formula, case, theory, remark, adsorbate–surface Cl–Al bond length [Å], Δz above the uppermost heavy atom of the adsorbate-free surface [Å]
(0001) surface of AlN with three fluorine atoms for every four outermost aluminum atoms, "Cl atom (bonded to Al of the surface) of reacted SiCl4 (split into Cl3Si (on F) and Cl (on Al)), coverage 1.00 per nm²", r2SCAN+rVV10, the slab has an unscreened polarization field; other products may be lower, 2.30, 0.1